DFT results

When HfTeSe (space group C2/m) is calculated with HSE06+D3(BJ), the mean atomic volume is 26.2 Å3/atom. We ran r2SCAN on Y₃Bi₅O₄ (space group C2, no. 5) (keeping the Y₃Sc₅O₄ lattice) and found that its lowest ω_opt(Γ) (< 0 if imaginary) is 44.65 cm⁻¹. When HfZrCu4 (space group F-43m) is calculated with HSE06, the calculated band gap Eg is 0.00 eV. We ran PBEsol+SOC on EuNiZnAl2 (space group I4mm) and found that its calculated band gap Eg is 0.00 eV.